DFT results

| compound | symmetry | functional | remark | Fe$_5$CoPt$_4$–Fe$_5$CoPd$_4$ mixing energy (Pmmm endmembers as reference) [meV atom⁻¹] |
|---|---|---|---|---|
| Fe5CoPd3Pt | Pmm2 | r²SCAN+rVV10 | doubtful: it includes the strain energy of another functional's geometry | -0.125 |